Computed values

Sodium diffusion via vacancies in hexagonal dipalladium silicide (Pd$_2$Si) [P$\bar{6}$2m] (substituting for Pd, as a complex with a vacant Pd site) was studied in r2SCAN meta-GGA, where its net atomic charge of Na from Bader analysis, lowest-energy state equals 0.79 e, its magnetic moment of Na in the lowest-energy state equals 0 μB, its relaxation volume Ω$_{rel}$ of the lowest-energy state equals -1.6 Å3, its nearest sodium-palladium separation in the lowest-energy state equals 2.80 Å and its nearest sodium-silicon separation in the lowest-energy state equals 2.83 Å.
Sodium diffusion via vacancies in orthorhombic zirconium disilicide (ZrSi$_2$) [Cmcm] (on Si's site, paired with a Si vacancy, axes c < a < b) was studied in r2SCAN meta-GGA, where its net atomic charge of Na from Bader analysis, lowest-energy state equals 0.75 e, its magnetic moment of Na in the lowest-energy state equals 0 μB, its relaxation volume Ω$_{rel}$ of the lowest-energy state equals 4.7 Å3, its nearest sodium-zirconium separation in the lowest-energy state equals 2.76 Å and its nearest sodium-silicon separation in the lowest-energy state equals 2.90 Å.
interstitial Na in amorphous TiB$_2$ (relaxation started from the biggest holes in the network, averaged over sites) was studied in r2SCAN meta-GGA (remark: a learned potential made the glass), where its Bader partial charge of sodium at rest, not at the saddle point equals 0.77 e, its Bader atomic volume of Na in the relaxed resting position equals 6.9 Å3, its on-site magnetic moment of sodium in its relaxed configuration equals 0 μB and its minimum interatomic distance to Na at its resting site equals 2.34 Å.
Na substituted at the Mo position in non-crystalline MoN (average over sites) was studied in r2SCAN meta-GGA (remark: a learned potential made the glass), where its Bader charge of Na equals 0.81 e, its volume of the Bader basin of Na equals 6.5 Å3, its magnetic moment of the sodium atom, m(Na) equals 0 μB and its first-neighbour distance of the Na atom equals 2.17 Å.
Within r2SCAN meta-GGA, an added Na atom in NbC [Fm-3m] (having taken the site of one C, which it pushed off) is found to have a Bader charge on Na of 0.64 e, a Na site moment, m(Na) of 0 μB, a trace of the relaxation volume tensor of 17.7 Å3, a shortest sodium-carbon distance of 2.26 Å and a shortest sodium-niobium distance of 2.41 Å.